First-principles data

With HSE06 on r2SCAN geometries, we obtain for an O atom (bonded to 1 In, 2 Ga and 1 Zn; 3.63 Å from the defect) at an O vacancy (charge 0; the missing O was bonded to 1 In, 1 Ga and 2 Zn; nearest metals Ga at 1.8 Å, In at 2.3 Å, Zn at 2.5 Å, Zn at 2.5 Å and Zn at 3.2 Å) in a-InGaZnO4 (remark: such values missed their lab check; a learned potential made the glass) a ¹⁷O quadrupole coupling constant (C_Q) of -1.29 MHz.
Calculations on a Ga atom (neighbours O at 1.82, 1.83 and 1.88 Å; nearest metal Ga at 3.03 Å; 1.87 Å from the defect) with the most spin in its sphere at an O vacancy (charge +1; the missing O was bonded to 2 In and 1 Ga; nearest metals Ga at 1.9 Å, In at 2.1 Å, In at 2.4 Å, Ga at 3.0 Å and Ga at 3.4 Å) in amorphous In-Ga oxide (In:Ga = 1:2) with LAK on r2SCAN geometries (remark: a learned potential made the glass; this form is never the stable one in HSE06) yield a s-like net spin within the atom's PAW radius of 0.051 electrons, an atomic p spin population (PAW sphere) of 0.067 electrons and a d-projected spin population within the atomic PAW sphere of 0.012 electrons.
With r2SCAN+rVV10, we obtain for a polar o-phase (Pca21) HfO2 (011) film with 8 layers of metal ions and vacuum on both sides (polar c axis, 3 O replaced with F (2 F per O) on each face of a 37 Å² surface cell) (remark: not checked against measurements) a parent bulk phase energy with the monoclinic (P21/c) bulk set to zero of 44.8 meV per cation and a difference in vacuum energy level, positively poled face minus negatively poled face of -1.15 eV.
Calculations on (dimethylamino)trimethylsilane adsorbed on 4H-SiC(0001), with one OH on each top Si atom (0.98 nm² cell) with transition-state theory on r2SCAN+rVV10 (remark: not checked against measurements; on the hexagonally stacked one of this polytype's two terraces) yield an Arrhenius E_a for molecular desorption at 250 °C of 0.53 eV, a log10 of the prefactor of molecular desorption in s⁻¹ at 250 °C of 17.9, a log10 of the molecular desorption rate constant in s⁻¹ at 150 °C of 11.5 and a log10 of the molecular desorption rate constant in s⁻¹ at 250 °C of 12.7.
With r2SCAN-D4//ωB97X-D3(BJ), we obtain for the gas-phase dissociative ionization e⁻ + HfH(iPr)3 → HfH(iPr)2⁺ (rearranged) + iPr + 2 e⁻ (remark: not checked against measurements) a thermodynamic threshold energy at 0 K of 8.23 eV.
With rev-vdW-DF2 on r2SCAN+rVV10 geometries, we obtain for single Sc atom on freestanding pristine monolayer 1H-MoTe2 (remark: not checked against measurements; a trap on the path costs more to leave; assumes that the spin changes freely) an energy barrier for passing through the monolayer from the landing site of 0.68 eV.
With GGA-PBEsol, we obtain for the band of the scissor of BH2 bonded to two Si (one mode per cell) at the reacting site after the step BH3(g) + H* → BH2* + H2(g) (at a surface Si atom) on H-terminated Si(001)-(2×1) (2.4 nm² surface cell) (remark: not checked against measurements; the product may have lower forms; rough, from few k-points) a per-cell infrared absorption intensity summed over x and y in the surface plane of 25 km/mol.
With harmonic transition-state theory on r2SCAN+rVV10//rev-vdW-DF2, we obtain for scission of surface-bound Ru(C2H5)(CO)2 into surface-bound Ru(CO)2 and C2H5 on Ru(10-15) (remark: the same calculation in rev-vdW-DF2 missed its lab check on barriers) a log10 k_f(200 °C) in s⁻¹ of 10.5, a log10 k_f(300 °C) in s⁻¹ of 11.1, a log10 k_f(400 °C) in s⁻¹ of 11.6 and a common logarithm of the rate constant of the back reaction in s⁻¹ per site, at 300 °C and unit coverages of 9.8.
With HSE06 ΔSCF on r2SCAN+rVV10 geometries, we obtain for a surface O atom (bonded to H and 2 Al, and to Ti of the adsorbate; donating 2 H bonds to O; level with the adsorbate-free surface's top heavy atom; O-Al 1.89 to 2.00 Å, O-adsorbate Ti 2.12 Å) beside the adsorbed product of the step O-H* + TiCl4 → O-TiCl3* + HCl on hydroxylated α-Al2O3(0001), with 15.3 bridging OH per nm² (coverage 0.73 per nm²) (remark: its lab check passed, but had no case like this; the product may have lower forms) an O 1s BE (vs. E_vac of the adsorbate-free surface, one-point calibration to experiment) of 536.13 eV and an E_B(O 1s) − E_B(substrate O 1s) of 1.97 eV.
Calculations on H3PO4-assisted hydrolysis of the Si–N bond in the silicon nitride cluster model Si(NH2)2F-NHSiH3 in aqueous solution (3 extra explicit H2O, [etchant] = 1 M, associative pathway) with PBE0-D3(BJ)/SMD//B3LYP-D4 (remark: this method missed its lab check) yield a ΔG(isolated reactants → adduct IM6) at 25 °C of -39.6 kJ/mol, a Gibbs energy of the seventh transition state relative to the separated reactants (2 H transfers, 25 °C) of -34.8 kJ/mol, a free energy of the seventh intermediate, an adduct, with respect to the isolated reactants at 25 °C of -76.4 kJ/mol, a Gibbs energy of the eighth transition state relative to the separated reactants (Si-N breaks, 25 °C) of -39.4 kJ/mol and a ΔG_PC relative to isolated reactants (T = 25 °C) of -89.6 kJ/mol.
With r2SCAN+rVV10, we obtain for an inhibitor layer of aniline (bound by aniline → C6H6N* + H*, opening a bond of the surface) on 2×1 reconstruction of the Si0.5Ge0.5 (100) surface terminated with one hydrogen per dimerized atom (surface cell area 1.22 nm²) (remark: this method missed its lab check on layers' densities and losses; this layer may not form) a saturation uptake per unit area, until sites run out or further molecules gain over 0.5 eV less than the first of 3.3 molecules per nm².
Calculations on polar orthorhombic ZrO2 doped with 6.25% Sc (cation-site basis) with both compensating (1.56%) and uncompensated (3.12%) vacancies on the O sites (cell and ions relaxed to zero stress, single Zr30Sc2O61 SQS cell, single-domain state, 1 along the long axis, 3 along P measured from the fluorite phase) with r2SCAN+rVV10 (remark: not checked against measurements) yield a piezoelectric modulus e33 of -1.90 C/m², a piezoelectric modulus e31 of -1.30 C/m², a piezoelectric modulus e32 of -1.70 C/m², a piezoelectric modulus e15 of -0.17 C/m² and a piezoelectric modulus e24 of 0.69 C/m².
With RPBE-D3//r2SCAN+rVV10, we obtain for adsorbed AsH3 on CH3-terminated amorphous SiO2, with 4.1 CH3 per nm² bonded to surface Si (undissociated, 0.69 molecules/nm²) (remark: not checked against measurements; one small patch, and a learned potential made the glass) an adsorption energy (negative if bound) of -0.33 eV.
Calculations on the reaction Ti(N(CH3)2)2(NH)* → Ti(N(CH3)2)2* + NH* on N/Ti-terminated TiN(100) with r2SCAN+rVV10//rev-vdW-DF2 (remark: the same calculation in rev-vdW-DF2 missed its lab check) yield an activation barrier relative to the adsorbed reactant of 2.58 eV.
With ωB97M-V/SMD//B3LYP-D4, we obtain for the aqueous cleavage of the Ge-Ge bond of Ge(GeH3)(OH)2-GeH3 (a cluster model of germanium) by water (helped by ethylenediamine) (3 extra explicit H2O, [etchant] = 1 M, associative pathway) (remark: this method missed its lab check) an electronic energy change on forming the reactant complex from the isolated reactants of -51.4 kJ/mol, a TS1 electronic energy relative to infinitely separated reactants (Ge-O bond forming, H transferring) of -12.7 kJ/mol, an electronic energy of INT1 (adduct) relative to the isolated reactants of -16.2 kJ/mol, an E_el(TS2, Ge–Ge breaking) − E_el(separated reactants) of 18.2 kJ/mol, an electronic energy of the second intermediate (bond cleaved, new group on the central atom) relative to the separated reactants of 0.9 kJ/mol and an electronic energy of the third saddle point (H transfer) relative to the separated-reactant limit of 36.1 kJ/mol.
Calculations on gaseous Ir(NMe2)3 (name: tris(dimethylamido)iridium) with ωB97M-V//ωB97X-D3(BJ) yield a multiplicity of the electronic ground state of 1.
Calculations on the point defect Si_Ta in tantalum (P42/mnm, no. 136) (lowest-energy inequivalent site) with r2SCAN meta-GGA (remark: not checked against measurements) yield a dissolution energy of Si, referenced to bulk Si of -1.36 eV.
With scalar-relativistic r2SCAN, we obtain for a free pair of neutral potassium and zirconium atoms (μ < 0 if Zr is δ−, lowest-energy electronic solution found) a μ at 0.6 Å separation of 0.71 D, a μ at 0.7 Å separation of 2.29 D, a μ at 0.8 Å separation of 1.13 D, a μ at 0.9 Å separation of 1.58 D, a μ at 1 Å separation of 1.00 D and a μ at 1.1 Å separation of 0.20 D.
With r2SCAN+rVV10, we obtain for the reaction Si-O + H2 → Si-H + H-O of one molecule with one Si-O bond in amorphous Si36O75H6 cell representing SiO2 with one OH per six silicon atoms (single typical site, bond length 1.61 Å, target Si coordination: 4 O, leaving O coordination: 2 Si, bond angle at O: 134°, molecule alongside but not yet reacted) (remark: the glass is a bond-switching model) a Si–O distance (attacked atom to leaving atom) of 1.61 Å, an interatomic distance from the attacked Si center to the attacking H of the reacting molecule of 4.90 Å, a distance of the transferred hydrogen from the incoming molecule's attacking hydrogen of 0.75 Å and a distance between the leaving-group oxygen and the transferring hydrogen of 5.14 Å.
Calculations on N on O's site in amorphous In-Zn oxide (In:Zn = 1:3) (at an O site originally bonded to Zn at 1.95 Å, Zn at 1.98 Å, Zn at 2.01 Å, In at 2.22 Å, Fermi level at the conduction band minimum, against ½N2 and ½O2) with DD-PBE0 (remark: a learned potential made the glass; not checked against measurements, and a related check on crystals missed; a single hole may be bound too weakly; one site in one model) yield a charged-state formation energy (q = 0) of 4.79 eV.
Calculations on the gas-phase dissociative ionization e⁻ + TiCl(OH)3 → TiCl(OH)2⁺ + OH + 2 e⁻ with CCSD(T)//ωB97X-D3(BJ) (remark: not checked against measurements; some of this molecule's thresholds have a large triples correction) yield a thermodynamic threshold energy at 0 K of 12.47 eV.
Calculations on an isolated pair of neutral Mg and Cu atoms (lowest electronic state found, relative to the separate atoms) with scalar-relativistic CCSD(T) (remark: not checked against measurements) yield a V(r = 0.15 Å) of 11622.5 eV, a V(r = 0.2 Å) of 6661.9 eV, a V(r = 0.25 Å) of 4255.8 eV, a V(r = 0.3 Å) of 2784.9 eV, a V(r = 0.35 Å) of 1876.4 eV and a V(r = 0.4 Å) of 1308.6 eV.
Calculations on the gas-phase ion-pair formation e⁻ + ZnCl(StBu) → Zn(StBu)⁺ + Cl⁻ + e⁻ with PBE0-D3(BJ)//ωB97X-D3(BJ) (remark: not checked against measurements) yield a thermodynamic threshold energy at 0 K of 8.42 eV.
Calculations on titanium trialuminide (211) (I4/mmm, no. 139) (outer planes as cut: Al/Ti/Al/Al at depths of 0.0/0.4/0.8/1.3 Å, axes: 3.8 × 3.8 × 8.6 Å) with optB88-vdW//rev-vdW-DF2 (remark: not checked against measurements) yield a surface formation energy (at mid-range chemical potentials) of 1.93 J m⁻².